In the lab, Co (Fm-3m) shows a mean surface energy of 1.95 J/m² (solid at melting point). According to PBE, the (110) facet of fcc Co (8.6 Å thick film) (remark: doubtful: it includes the strain energy of another functional's geometry) has a specific surface energy of 2.46 J/m2.

At the PET-MAD-S 1.6 (machine-learned potential) level, the (11-20) facet of ordered Mg0.5Zn0.5Te (space group P3m1) (8.9 Å thick film) shows a specific surface energy of 0.31 J/m2.

At the PBEsol level, the (10-10) surface of Ti2CO (space group R-3m) (4.3 Å film) shows a specific surface energy of 3.16 J/m2.

In experiments on Ti (P63/mmc), the mean surface energy is 1.7 J/m². At the PBE level, the (0001) facet of ω-Ti (13.2 Å thick film) shows a specific surface energy of 2.48 J/m2.

According to PET-OMat-S (machine-learned potential), the (11-20) surface of PbCdTe2 (space group R-3m) (4.5 Å film) has a specific surface energy of 0.08 J/m2.

At the PET-MAD-S 1.6 (machine-learned potential) level, the (11-20) facet of ZnSiN2 (space group P3m1) (7.7 Å thick film) shows a specific surface energy of 1.22 J/m2.

According to PBEsol, the (111) facet of L12 Co3Ta (8.3 Å thick film) has a specific surface energy of 3.12 J/m2.

At the revPBE level, the (100) surface of YTiGe (space group P4/nmm) (8.0 Å film) (remark: doubtful: it includes the strain energy of another functional's geometry) shows a specific surface energy of 1.54 J/m2.

At the r2SCAN level, the (11-20) facet of ordered SnSe0.2Te0.8 (space group R-3m) (6.6 Å thick film) (remark: doubtful: it includes the strain energy of another functional's geometry) shows a specific surface energy of 0.43 J/m2.

At the PET-OMAD-S (machine-learned potential) level, the (010) facet of C54 TiSi2 (6.1 Å thick film) shows a specific surface energy of 2.15 J/m2.

Experiment gives the (10-10) surface of SiO2 (P3121) a surface energy of 1.03 J/m² (quartz, single crystal, (10-10) face, fracture surface energy, may include dissipation, double cantilever beam cleavage). According to PBEsol, the (10-10) surface of α-quartz SiO2 (space group P3121) (15.9 Å film) (remark: doubtful: it includes the strain energy of another functional's geometry) has a specific surface energy of 2.45 J/m2.

At the PBE level, the (001) surface of BaH2 (space group Pnma) (3.9 Å film) (remark: doubtful: it includes the strain energy of another functional's geometry) shows a specific surface energy of 0.43 J/m2.

When Ag (Fm-3m) is measured, the mean surface energy is 1.14 J/m² (crystal-vapor). At the LDA (VWN) level, the (11-20) facet of Ag (space group R-3m) (8.6 Å thick film) (remark: doubtful: it includes the strain energy of another functional's geometry) shows a specific surface energy of 1.38 J/m2.

When Cu (Fm-3m) is measured, the mean surface energy is 1.6 J/m² (solid just below melting point, approximate). At the EAM (force field) level, the (110) facet of fcc Cu (5.1 Å thick film) shows a specific surface energy of 1.47 J/m2.

According to PBE, the (001) facet of ordered W0.5Mo0.5 (space group Pmmm) (6.7 Å thick film) (remark: doubtful: it includes the strain energy of another functional's geometry) has a specific surface energy of 3.12 J/m2.

According to LDA, the (010) facet of Al2GaP3 (space group Imm2) (5.8 Å thick film) (remark: doubtful: it includes the strain energy of another functional's geometry) has a specific surface energy of 1.20 J/m2.